First-principles data

When carbon interstitial migration in CuAl2 (No. 140) (along the slowest direction, in the (001) plane) is calculated with RPBE + harmonic transition-state theory on rescaled r2SCAN geometries and vibrations (remark: not checked against measurements), the log10 of the diffusivity in m²/s (100 °C) is -30.1, the log10 of the diffusivity in m²/s (400 °C) is -19.2, the log10 of the diffusivity in m²/s (800 °C) is -14.1, the activation energy of diffusion (Arrhenius slope at 400 °C) is 1.81 eV and the log10 of the diffusion prefactor D0 in m²/s (400 °C) is -5.6.

We ran r2SCAN + harmonic transition-state theory on helium interstitial migration in TaN (No. 187) (along the [001] axis of maximum diffusivity) (remark: not checked against measurements; most of the impurity would be trapped at vacancies, so a measured diffusivity would be lower) and found that its log10 of the diffusivity in m²/s (100 °C) is -20.0, its log10 of the diffusivity in m²/s (400 °C) is -13.8, its log10 of the diffusivity in m²/s (800 °C) is -10.8, its activation energy of diffusion (Arrhenius slope at 400 °C) is 1.04 eV and its log10 of the diffusion prefactor D0 in m²/s (400 °C) is -6.0.